Task: estimate the r2SCAN + SOC result for Ag1 Al1 Se1 Te1 (I2₁2₁2₁, no. 24).
Answer: SOC-induced split-off energy of the valence band 0.46 eV, spin-splitting energy ΔE (VB) 24 meV, spin-splitting parameter α of the valence band 0.38 eV Å and conduction-band spin splitting 0.00 meV

Task: estimate the r2SCAN+rVV10 result for C4H12ClP (P63mc).
Answer: ΔE(VB1–VB2) 0.00 eV

Task: estimate the r2SCAN+rVV10 result for Ge1 Se4 Sn3 (Pm, no. 6).
Answer: computed spin-orbit-corrected direct band-gap energy 1.13 eV

Q: What does r2SCAN+rVV10 give for CuInTeS (Cc)?
A: The C46 is 0.1 GPa.

Task: estimate the r2SCAN meta-GGA result for Al1 Pd1 Sr1 (P4/nmm, no. 129) (remark: metallic, and in good metals electrons carry most of the heat).
Answer: bulk/shear modulus ratio 2.60, P-wave velocity VP 3.25 km/s, transverse speed of sound 1.64 km/s, average acoustic velocity 1.84 km/s, Debye temperature 189 K and minimum phonon thermal conductivity 0.43 W/m-K

Q: What does r2SCAN meta-GGA give for Ag1 F9 K3 Zn2 (P3̄m1, no. 164)?
A: The 2p-projected electron count per F site in the occupied bands is 5.8 and the mean energy of the filled fluorine 2p states measured from the Fermi level is -3.70 eV.

Q: What does r2SCAN meta-GGA give for La4CoNi2 (C2/m)?
A: The electronic DOS at the Fermi energy is 0.68 per eV per atom.

Q: What does r2SCAN shifted to the HSE06 gap give for Ag3 Au1 Se2 (R32, no. 155)?
A: The no(589 nm) is 3.60 and the refractive index along the c axis at 589 nm is 4.29.